Relaxed structures from a DFT study of the etch step *GaBr2 + Br2(g) → *GaBr2-Br + Br (on 1 As), where Br is shared with In (Br2 splitting its Br-Br bond; once the site has reacted with 2 Br2) on bare In0.5Ga0.5As(110)

They can include metastable forms and reference structures, such as a clean host or a free molecule. Learned potentials proposed many of the starting structures, and made any amorphous part.

A slab (As30Br4Ga15In15), relaxed in r2SCAN+rVV10 with the first 24 atoms held:
64
Lattice="10.1604 0 0 -0.0606 14.3474 0 0 0 25" pbc="T T F"
As 9.29 2.441 6
As 2.495 7.223 6.001
As 5.863 12.005 6.002
As 2.868 0.101 6.187
As 6.235 4.884 6.186
As 9.6 9.665 6.185
In 0.324 0.246 6.726
In 3.692 5.027 6.726
In 7.057 9.808 6.729
Ga 7.025 2.679 6.833
Ga 0.23 7.46 6.834
Ga 3.598 12.243 6.835
As 5.894 1.146 8.337
In 0.028 3.471 8.277
As 9.26 5.927 8.338
In 3.393 8.253 8.278
As 2.467 10.711 8.339
In 6.761 13.036 8.279
Ga 3.418 1.101 8.382
Ga 6.785 5.884 8.382
Ga -0.008 10.668 8.379
As 2.648 3.445 8.492
As 6.013 8.226 8.495
As 9.381 13.01 8.493
As 5.919 4.713 10.373
As 9.277 9.564 10.435
As 9.46 2.248 10.51
In 6.828 2.269 10.525
Ga 3.445 4.663 10.501
As 2.682 7.033 10.521
In 0.065 7.108 10.471
Ga 6.799 9.491 10.47
In 3.414 11.879 10.488
Ga 0.033 14.249 10.501
As 2.508 14.335 10.461
As 6.05 11.867 10.569
As 5.853 8.172 12.333
Ga 0.191 3.563 12.407
As 2.621 3.58 12.535
In 6.763 5.711 12.633
As 9.417 5.825 12.577
Ga 3.395 8.118 12.643
As 2.587 10.496 12.573
Ga 6.871 13.169 12.554
As 9.34 13.154 12.585
In 3.443 1.088 12.715
As 6.068 1.106 12.74
In -0.04 10.616 12.714
Ga 3.433 12.107 14.132
Ga 0.376 7.265 14.171
In 7.169 9.343 14.164
As 5.894 11.679 14.312
In 0.459 0.236 14.448
As 9.263 2.51 14.368
Ga 6.733 2.561 14.672
In 3.577 4.834 14.679
As 2.685 7.322 14.834
As 6.173 4.88 14.979
As 9.563 9.354 15.016
As 2.872 14.225 15.107
Br 9.758 4.069 16.052
Br 6.635 12.294 16.45
Br 2.968 3.099 16.456
Br 6.547 1.44 16.692

A slab (As30Br4Ga15In15), relaxed in r2SCAN+rVV10 with the first 24 atoms held:
64
Lattice="10.1604 0 0 -0.0606 14.3474 0 0 0 25" pbc="T T F"
As 9.29 2.441 6
As 2.495 7.223 6.001
As 5.863 12.005 6.002
As 2.868 0.101 6.187
As 6.235 4.884 6.186
As 9.6 9.665 6.185
In 0.324 0.246 6.726
In 3.692 5.027 6.726
In 7.057 9.808 6.729
Ga 7.025 2.679 6.833
Ga 0.23 7.46 6.834
Ga 3.598 12.243 6.835
As 5.894 1.146 8.337
In 0.028 3.471 8.277
As 9.26 5.927 8.338
In 3.393 8.253 8.278
As 2.467 10.711 8.339
In 6.761 13.036 8.279
Ga 3.418 1.101 8.382
Ga 6.785 5.884 8.382
Ga -0.008 10.668 8.379
As 2.648 3.445 8.492
As 6.013 8.226 8.495
As 9.381 13.01 8.493
As 5.927 4.675 10.368
As 9.28 9.556 10.433
As 9.417 2.245 10.5
Ga 3.457 4.716 10.452
In 0.031 7.097 10.495
As 2.657 7.056 10.537
Ga 6.79 9.51 10.474
In 3.436 11.874 10.484
Ga 0.048 14.254 10.496
As 2.532 14.342 10.466
In 6.769 2.17 10.586
As 6.059 11.883 10.566
Ga 0.135 3.516 12.405
As 2.592 3.454 12.38
As 5.88 8.293 12.421
In 6.798 5.847 12.521
As 9.221 13.092 12.469
Ga 3.419 8.233 12.592
As 2.629 10.582 12.628
In 3.646 1.016 12.707
As 9.421 5.808 12.668
In -0.006 10.632 12.693
Ga 6.715 13.15 12.654
As 6.249 1.198 12.915
Ga 0.286 7.432 14.172
Ga 3.735 12.109 14.159
In 0.471 0.007 14.255
In 6.978 9.733 14.258
In 3.18 4.975 14.363
As 9.592 2.473 14.586
As 5.89 4.728 14.786
As 2.627 7.448 14.813
As 6.051 12.097 14.817
As 9.462 9.468 14.971
As 2.839 14.198 15.019
Ga 7.525 3.194 15.977
Br 1.222 3.435 15.955
Br 6.186 6.743 16.043
Br 6.487 1.239 16.637
Br 8.389 4.372 17.759

A slab (As30Br4Ga15In15), relaxed in r2SCAN+rVV10 with the first 24 atoms held:
64
Lattice="10.1604 0 0 -0.0606 14.3474 0 0 0 27.5" pbc="T T F"
As 9.29 2.441 6
As 2.495 7.223 6.001
As 5.863 12.005 6.002
As 2.868 0.101 6.187
As 6.235 4.884 6.186
As 9.6 9.665 6.185
In 0.324 0.246 6.726
In 3.692 5.027 6.726
In 7.057 9.808 6.729
Ga 7.025 2.679 6.833
Ga 0.23 7.46 6.834
Ga 3.598 12.243 6.835
As 5.894 1.146 8.337
In 0.028 3.471 8.277
As 9.26 5.927 8.338
In 3.393 8.253 8.278
As 2.467 10.711 8.339
In 6.761 13.036 8.279
Ga 3.418 1.101 8.382
Ga 6.785 5.884 8.382
Ga -0.008 10.668 8.379
As 2.648 3.445 8.492
As 6.013 8.226 8.495
As 9.381 13.01 8.493
As 5.927 4.672 10.367
As 9.28 9.557 10.433
As 9.419 2.242 10.499
Ga 3.457 4.716 10.45
In 0.03 7.096 10.494
As 2.657 7.057 10.537
Ga 6.791 9.511 10.475
In 3.432 11.874 10.486
Ga 0.049 14.252 10.497
As 2.533 14.342 10.468
In 6.773 2.166 10.587
As 6.057 11.882 10.565
Ga 0.132 3.51 12.408
As 2.59 3.454 12.379
As 5.877 8.292 12.422
In 6.796 5.846 12.52
As 9.221 13.087 12.468
Ga 3.416 8.234 12.594
As 2.63 10.584 12.631
Ga 6.715 13.149 12.65
In 3.647 1.019 12.709
As 9.418 5.804 12.666
In -0.005 10.627 12.697
As 6.25 1.196 12.916
Ga 0.283 7.432 14.164
Ga 3.736 12.113 14.162
In 0.468 0.007 14.252
In 6.972 9.735 14.257
In 3.174 4.975 14.364
As 9.589 2.47 14.588
As 5.883 4.722 14.782
As 2.622 7.447 14.814
As 6.052 12.099 14.814
As 9.455 9.464 14.971
As 2.836 14.199 15.019
Ga 7.515 3.188 15.974
Br 1.219 3.437 15.954
Br 6.183 6.736 16.042
Br 6.48 1.232 16.631
Br 8.392 4.364 17.752

A slab (As30Br6Ga15In15), relaxed in r2SCAN+rVV10 with the first 24 atoms held:
66
Lattice="10.1604 0 0 -0.0606 14.3474 0 0 0 27.5" pbc="T T F"
As 9.29 2.441 6
As 2.495 7.223 6.001
As 5.863 12.005 6.002
As 2.868 0.101 6.187
As 6.235 4.884 6.186
As 9.6 9.665 6.185
In 0.324 0.246 6.726
In 3.692 5.027 6.726
In 7.057 9.808 6.729
Ga 7.025 2.679 6.833
Ga 0.23 7.46 6.834
Ga 3.598 12.243 6.835
As 5.894 1.146 8.337
In 0.028 3.471 8.277
As 9.26 5.927 8.338
In 3.393 8.253 8.278
As 2.467 10.711 8.339
In 6.761 13.036 8.279
Ga 3.418 1.101 8.382
Ga 6.785 5.884 8.382
Ga -0.008 10.668 8.379
As 2.648 3.445 8.492
As 6.013 8.226 8.495
As 9.381 13.01 8.493
As 5.914 4.663 10.352
As 9.275 9.546 10.424
As 2.594 0.008 10.473
As 9.433 2.253 10.503
Ga 3.441 4.696 10.491
As 2.658 7.045 10.533
In 0.036 7.091 10.495
Ga 6.786 9.512 10.469
In 3.434 11.885 10.481
Ga 0.051 14.258 10.491
In 6.783 2.171 10.577
As 6.055 11.884 10.563
Ga 0.145 3.521 12.416
As 5.877 8.282 12.401
As 9.21 13.076 12.444
As 2.608 3.5 12.501
In 6.82 5.843 12.475
Ga 3.415 8.225 12.58
As 2.63 10.58 12.615
In 3.632 1.04 12.722
As 9.436 5.814 12.681
In -0.003 10.627 12.672
Ga 6.707 13.144 12.655
As 6.243 1.196 12.897
Ga 0.297 7.455 14.174
In 6.98 9.722 14.23
Ga 3.725 12.105 14.153
In 0.399 14.307 14.24
As 9.508 2.4 14.531
In 3.207 4.995 14.569
As 5.939 4.714 14.743
As 2.637 7.499 14.818
As 6.043 12.076 14.807
As 9.462 9.49 14.961
As 2.824 14.191 15.022
Ga 7.409 2.985 15.836
Br 6.558 6.718 15.913
Br 1.024 3.387 15.98
Br 6.35 1.043 16.501
Br 8.195 3.931 17.902
Br 3.14 4.936 17.938
Br 5.435 4.358 18.258

A slab (As30Br6Ga15In15), relaxed in r2SCAN+rVV10 with the first 24 atoms held:
66
Lattice="10.1604 0 0 -0.0606 14.3474 0 0 0 27.5" pbc="T T F"
As 9.29 2.441 6
As 2.495 7.223 6.001
As 5.863 12.005 6.002
As 2.868 0.101 6.187
As 6.235 4.884 6.186
As 9.6 9.665 6.185
In 0.324 0.246 6.726
In 3.692 5.027 6.726
In 7.057 9.808 6.729
Ga 7.025 2.679 6.833
Ga 0.23 7.46 6.834
Ga 3.598 12.243 6.835
As 5.894 1.146 8.337
In 0.028 3.471 8.277
As 9.26 5.927 8.338
In 3.393 8.253 8.278
As 2.467 10.711 8.339
In 6.761 13.036 8.279
Ga 3.418 1.101 8.382
Ga 6.785 5.884 8.382
Ga -0.008 10.668 8.379
As 2.648 3.445 8.492
As 6.013 8.226 8.495
As 9.381 13.01 8.493
As 5.924 4.678 10.364
As 9.279 9.554 10.433
As 9.416 2.243 10.497
Ga 3.455 4.712 10.46
In 0.034 7.097 10.493
As 2.659 7.054 10.533
Ga 6.788 9.506 10.481
In 3.435 11.874 10.485
Ga 0.049 14.253 10.494
As 2.531 14.341 10.464
In 6.769 2.175 10.583
As 6.059 11.883 10.569
Ga 0.14 3.512 12.397
As 2.592 3.46 12.396
As 5.878 8.286 12.435
In 6.81 5.842 12.513
As 9.221 13.091 12.466
Ga 3.412 8.223 12.592
As 2.631 10.579 12.628
In 3.637 1.021 12.705
As 9.428 5.805 12.664
In -0.004 10.631 12.69
Ga 6.716 13.164 12.652
As 6.24 1.212 12.914
Ga 0.292 7.43 14.167
In 6.989 9.765 14.236
Ga 3.733 12.112 14.156
In 0.475 0 14.251
In 3.169 4.945 14.426
As 9.594 2.459 14.569
As 5.897 4.628 14.726
As 2.63 7.439 14.808
As 6.051 12.112 14.812
As 9.461 9.464 14.97
As 2.841 14.198 15.019
Ga 7.529 3.135 15.968
Br 1.198 3.411 15.964
Br 6.131 6.631 16.052
Br 6.514 1.174 16.64
Br 8.377 4.332 17.748
Br 4.06 5.398 17.923
Br 2.438 4.377 19.245

A slab (As30Br6Ga15In15), relaxed in r2SCAN+rVV10 with the first 24 atoms held:
66
Lattice="10.1604 0 0 -0.0606 14.3474 0 0 0 27.5" pbc="T T F"
As 9.29 2.441 6
As 2.495 7.223 6.001
As 5.863 12.005 6.002
As 2.868 0.101 6.187
As 6.235 4.884 6.186
As 9.6 9.665 6.185
In 0.324 0.246 6.726
In 3.692 5.027 6.726
In 7.057 9.808 6.729
Ga 7.025 2.679 6.833
Ga 0.23 7.46 6.834
Ga 3.598 12.243 6.835
As 5.894 1.146 8.337
In 0.028 3.471 8.277
As 9.26 5.927 8.338
In 3.393 8.253 8.278
As 2.467 10.711 8.339
In 6.761 13.036 8.279
Ga 3.418 1.101 8.382
Ga 6.785 5.884 8.382
Ga -0.008 10.668 8.379
As 2.648 3.445 8.492
As 6.013 8.226 8.495
As 9.381 13.01 8.493
As 5.928 4.664 10.363
As 9.262 9.549 10.426
As 9.444 2.238 10.506
Ga 3.464 4.714 10.451
In 0.046 7.102 10.479
As 2.668 7.052 10.537
Ga 6.792 9.518 10.461
In 3.399 11.868 10.49
As 6.027 11.873 10.545
Ga 0.05 14.242 10.526
As 2.532 14.338 10.454
In 6.798 2.163 10.603
As 2.635 3.437 12.374
Ga 0.172 3.499 12.417
As 5.837 8.327 12.403
In 6.809 5.893 12.472
As 9.283 13.124 12.534
Ga 6.82 13.214 12.506
As 9.43 5.793 12.59
Ga 3.359 8.179 12.642
As 2.51 10.516 12.577
In 3.651 0.975 12.691
In 10.031 10.605 12.718
As 6.259 1.196 12.948
Ga 3.426 12.128 14.097
In 3.161 4.943 14.386
Ga 0.152 7.206 14.388
In 7.061 9.357 14.43
As 5.849 11.792 14.371
As 9.695 2.446 14.6
In 0.235 14.1 14.698
As 5.961 4.887 14.811
As 2.567 7.393 14.852
As 9.536 9.431 15.042
As 2.82 14.237 14.979
Ga 8.045 3.877 15.841
Br 1.461 3.138 15.964
Br 5.996 6.961 16.071
Br 6.201 13.128 16.256
Br 9.393 5.869 16.442
Br 9.751 12.997 16.856
Br 7.504 2.862 17.825

A slab (As30Br4Ga15In15), relaxed in r2SCAN+rVV10 with the first 24 atoms held:
64
Lattice="10.1604 0 0 -0.0606 14.3474 0 0 0 27.5" pbc="T T F"
As 9.29 2.441 6
As 2.495 7.223 6.001
As 5.863 12.005 6.002
As 2.868 0.101 6.187
As 6.235 4.884 6.186
As 9.6 9.665 6.185
In 0.324 0.246 6.726
In 3.692 5.027 6.726
In 7.057 9.808 6.729
Ga 7.025 2.679 6.833
Ga 0.23 7.46 6.834
Ga 3.598 12.243 6.835
As 5.894 1.146 8.337
In 0.028 3.471 8.277
As 9.26 5.927 8.338
In 3.393 8.253 8.278
As 2.467 10.711 8.339
In 6.761 13.036 8.279
Ga 3.418 1.101 8.382
Ga 6.785 5.884 8.382
Ga -0.008 10.668 8.379
As 2.648 3.445 8.492
As 6.013 8.226 8.495
As 9.381 13.01 8.493
Ga 3.471 4.726 10.44
As 5.933 4.677 10.372
As 9.268 9.56 10.427
As 9.425 2.24 10.508
In 0.047 7.116 10.467
As 2.667 7.058 10.537
Ga 6.778 9.514 10.477
In 3.424 11.854 10.496
Ga 0.047 14.253 10.492
As 2.531 14.328 10.463
In 6.773 2.169 10.606
As 6.046 11.886 10.563
Ga 0.173 3.536 12.384
As 2.629 3.454 12.367
As 5.851 8.325 12.43
As 9.2 13.057 12.441
In 6.807 5.903 12.494
As 9.424 5.812 12.578
Ga 3.381 8.198 12.63
As 2.602 10.552 12.633
In 3.646 1.002 12.698
In -0.038 10.582 12.715
Ga 6.699 13.139 12.655
As 6.246 1.188 12.949
Ga 3.723 12.071 14.149
In 0.409 14.267 14.224
In 6.973 9.712 14.3
In 3.145 4.965 14.379
Ga 0.139 7.24 14.364
As 9.697 2.48 14.578
As 5.939 4.855 14.806
As 2.554 7.414 14.84
As 6.035 12.091 14.817
As 9.452 9.437 14.981
As 2.832 14.165 15.003
Ga 8.011 3.891 15.847
Br 1.454 3.138 15.958
Br 5.962 6.887 16.079
Br 9.38 5.856 16.424
Br 7.559 2.823 17.83

A slab (As30Br6Ga15In15), relaxed in r2SCAN+rVV10 with the first 24 atoms held:
66
Lattice="10.1604 0 0 -0.0606 14.3474 0 0 0 27.5" pbc="T T F"
As 9.29 2.441 6
As 2.495 7.223 6.001
As 5.863 12.005 6.002
As 2.868 0.101 6.187
As 6.235 4.884 6.186
As 9.6 9.665 6.185
In 0.324 0.246 6.726
In 3.692 5.027 6.726
In 7.057 9.808 6.729
Ga 7.025 2.679 6.833
Ga 0.23 7.46 6.834
Ga 3.598 12.243 6.835
As 5.894 1.146 8.337
In 0.028 3.471 8.277
As 9.26 5.927 8.338
In 3.393 8.253 8.278
As 2.467 10.711 8.339
In 6.761 13.036 8.279
Ga 3.418 1.101 8.382
Ga 6.785 5.884 8.382
Ga -0.008 10.668 8.379
As 2.648 3.445 8.492
As 6.013 8.226 8.495
As 9.381 13.01 8.493
As 5.94 4.651 10.375
Ga 6.811 9.503 10.445
As 9.275 9.554 10.42
As 2.59 0.027 10.479
As 9.442 2.262 10.533
Ga 3.473 4.689 10.458
As 2.651 7.035 10.518
In 0.025 7.094 10.492
In 3.415 11.917 10.459
As 6.044 11.854 10.54
Ga 0.049 14.255 10.536
In 6.789 2.153 10.597
As 5.852 8.222 12.299
As 2.648 3.506 12.44
Ga 0.196 3.622 12.38
As 2.54 10.556 12.523
Ga 6.81 13.195 12.506
In 6.69 5.749 12.619
Ga 3.395 8.23 12.562
As 9.29 13.123 12.571
In 3.65 1.017 12.732
As 9.36 5.846 12.652
In 10.07 10.622 12.697
As 6.261 1.161 12.928
Ga 0.305 7.421 14.144
Ga 3.48 12.086 14.103
In 3.443 5.095 14.338
In 7.039 9.216 14.332
As 5.887 11.642 14.297
In 0.36 14.346 14.547
As 9.792 2.534 14.579
As 2.618 7.5 14.776
As 9.496 9.452 15.01
As 5.998 4.908 15.065
As 2.886 14.17 15.059
Br 1.459 3.395 15.938
Br 6.153 7.151 16.101
Br 6.473 12.503 16.396
Br 6.081 1.762 16.509
Ga 8.336 2.248 16.623
Br 9.491 0.132 17.149
Br 8.731 3.882 18.178
